Simulation summary

La3PAs2 (Immm), (100) surface, 8.6 Å film by HSE06 (remark: doubtful: this k-mesh is coarse for a metal) => E_vac − E_CBM 3.09 eV
ordered GeSe0.5Te0.5 (Pmc21, #26), ultrathin sheet, 3 layers by r²SCAN+rVV10 => ⟨dNN⟩ 2.627 Å
SrCa2Al (P4mm, #99), (110) slab, 10.9 Å film by SevenNet-0 (machine-learned potential) => E_surf 0.25 J/m²
Sc2Hf2Zr (R-3m), (10-11) surface, 8.2 Å film by HSE06 => E_vac − EF 3.64 eV
C2S (Ca2SiO4) (C2/c, #15), (001) slab, 5.9 Å film by SevenNet-l3i5 (machine-learned potential) => E_surf 0.63 J/m²
Cd3SSe2 (P3m1, #156), P substitutional on Se (site 2 of 4), 25% P by r2SCAN => calculated energy of the lowest unoccupied state relative to the highest occupied state 0.000 eV
Sr2CN2F2 (P-3m1, #164), (11-20) slab, 6.0 Å film by r2SCAN => E_vac − E_CBM 0.84 eV
TiMn2S6, neutral S-site vacancy (next to 3 Mn) in a sheet, 27-atom cell, from the pure elements by r2SCAN => formation energy 1.07 eV
MnRu2As (Fm-3m, #225), neutral Ru antisite on the Mn site, 32-atom cell, from the pure elements by r2SCAN => formation energy 1.92 eV
TiVNi2Ge4 (I4/mmm, #139) by PBEsol => V/N 13.4 A^3/atom
VInF3 (Pm-3m), Mo substituting for V, 1 in 6 by r2SCAN (remark: doubtful) => highest spin moment of any atom 2.415 Bohr magnetons
RuAl2 (Fddd, #70), Ti substitutional on Ru, 1 in 8 by PBEsol (remark: doubtful: the cell isn't fully relaxed) => calculated energy of the lowest unoccupied state relative to the highest occupied state 0.000 eV